Computed values

NiCuAl (space group Imm2) by GGA-PBE → lowest optical phonon at the zone centre (negative if imaginary) 171.7 cm⁻¹
ZnSnO3 (space group C2/m) by MACE-MPA-0 (machine-learned potential) → lowest optical phonon at the zone centre (negative if imaginary) 84.11 cm⁻¹
IrCoGe2 (space group P21) by GGA-PBEsol → lowest optical phonon at the zone centre (negative if imaginary) 70.35 cm⁻¹
MgTiB4 (space group P6/mmm) by PET-MAD-S 1.6 (machine-learned potential) → lowest optical phonon at the zone centre (negative if imaginary) 259.5 cm⁻¹
Nb5VN3 (space group Cm) by PET-OMat-S (machine-learned potential) → lowest optical phonon at the zone centre (negative if imaginary) 133.3 cm⁻¹
Cd2Zn3S3Te2 (space group R3m) by GGA-PBE → lowest optical phonon at the zone centre (negative if imaginary) 25.28 cm⁻¹
MgCdZn2S4 (space group P3m1) by GGA-PBE → lowest optical phonon at the zone centre (negative if imaginary) 43.04 cm⁻¹
WMoN2 (space group Pnnm) by GGA-PBE → lowest optical phonon at the zone centre (negative if imaginary) -144.9 cm⁻¹
RhPbBi (space group Ima2) by PET-OMAD-S (machine-learned potential) → lowest optical phonon at the zone centre (negative if imaginary) 56.66 cm⁻¹
SiCO4 (space group C2221) by SevenNet-0+D3(BJ) (machine-learned potential) → lowest optical phonon at the zone centre (negative if imaginary) 94.05 cm⁻¹
MgZnSe2 (space group P3m1) by PET-OMAD-S (machine-learned potential) → lowest optical phonon at the zone centre (negative if imaginary) 47.32 cm⁻¹
W2MoGeSi5 (space group Cm) by PET-OMat-S (machine-learned potential) → lowest optical phonon at the zone centre (negative if imaginary) 128.1 cm⁻¹
In3P2Sb (space group P3m1) by PET-OMAD-S (machine-learned potential) → lowest optical phonon at the zone centre (negative if imaginary) 38.46 cm⁻¹
ScFeCl6 (space group R3) by DFT-LDA → lowest optical phonon at the zone centre (negative if imaginary) 84.08 cm⁻¹
NaSbSSe (space group R3m) by PET-OMat-S (machine-learned potential) → lowest optical phonon at the zone centre (negative if imaginary) 57.51 cm⁻¹
Ga2TeSe (space group P-3m1) by PBE+D3(BJ) → lowest optical phonon at the zone centre (negative if imaginary) 19.43 cm⁻¹
Hf2TaNbC4 (space group P4/mmm) by PET-MAD-S 1.6 (machine-learned potential) → lowest optical phonon at the zone centre (negative if imaginary) 93.63 cm⁻¹
ZnSiN2 (space group P3m1) by r2SCAN+D3(BJ) → lowest optical phonon at the zone centre (negative if imaginary) 172.7 cm⁻¹
Bi2Sb2SeTe5 (space group Pm) by PET-OMat-S+D3(BJ) (machine-learned potential) → lowest optical phonon at the zone centre (negative if imaginary) 39.12 cm⁻¹
Sc2In2AlN5 (space group C2/m) by GGA-PBEsol → lowest optical phonon at the zone centre (negative if imaginary) 113.5 cm⁻¹
GaAlAsBi (space group R3m) by GGA-PBE → lowest optical phonon at the zone centre (negative if imaginary) 43.18 cm⁻¹
PdNi4 (space group C2/m) by SevenNet-0 (machine-learned potential) → lowest optical phonon at the zone centre (negative if imaginary) 101.2 cm⁻¹
CrFeAs (space group P4/nmm) by GGA-PBEsol (remark: doubtful) → lowest optical phonon at the zone centre (negative if imaginary) 151.0 cm⁻¹
Pd2GeSi (space group Pmn21) by PET-OMat-S (machine-learned potential) → lowest optical phonon at the zone centre (negative if imaginary) 82.75 cm⁻¹
HfPtSi2 (space group Pmc21) by GGA-PBEsol → lowest optical phonon at the zone centre (negative if imaginary) 25.74 cm⁻¹
Ti3Sn2Sb2 (space group C2/m) by SevenNet-l3i5 (machine-learned potential) → lowest optical phonon at the zone centre (negative if imaginary) 67.33 cm⁻¹
Ag2NiSn (space group P4/nmm) by GGA-PBEsol → lowest optical phonon at the zone centre (negative if imaginary) 66.41 cm⁻¹
Pb2SnSeTe2 (space group Imm2) by PET-OMat-S (machine-learned potential) → lowest optical phonon at the zone centre (negative if imaginary) -29.53 cm⁻¹
AgGaBr4 (space group C2/m) by PBE+D3(BJ) → lowest optical phonon at the zone centre (negative if imaginary) 41.51 cm⁻¹
Ga5AsSb4 (space group I-4) by MACE-MPA-0 (machine-learned potential) → lowest optical phonon at the zone centre (negative if imaginary) 68.29 cm⁻¹
Mg4AlSb (space group R-3m) by GGA-PBEsol → lowest optical phonon at the zone centre (negative if imaginary) 64.60 cm⁻¹
YSc2In2N5 (space group I4mm) by GGA-PBE → lowest optical phonon at the zone centre (negative if imaginary) 90.04 cm⁻¹